Simulation summary

Sc12Co6Sb (Im-3); r2SCAN; crystallographic density Dx 4.65 g cm⁻³; signed distance to the hull of all other phases (positive above) 42 meV atom⁻¹; cohesive energy per atom 4.46 eV/atom; DOS(EF) 0.50 per eV per atom
Na14Cd3Sb4O20 (P-1, triclinic); r2SCAN; crystallographic density Dx 4.82 g cm⁻³; signed distance to the hull of all other phases (positive above) 23 meV atom⁻¹; cohesive energy per atom 3.79 eV/atom
KVTeO5 (P21/c); r2SCAN+rVV10; crystallographic density Dx 4.16 g cm⁻³; signed distance to the hull of all other phases (positive above) -18 meV atom⁻¹; cohesive energy per atom 4.87 eV/atom
Ta7N9 (Immm, orthorhombic); r2SCAN; crystallographic density Dx 12.70 g cm⁻³; signed distance to the hull of all other phases (positive above) 113 meV atom⁻¹; cohesive energy per atom 7.38 eV/atom; DOS(EF) 0.33 per eV per atom